Crystal, Symmetry, Functional, Total magnetic moment per atom [μB per atom]
MnFeP₂, #11, r2SCAN, 0.00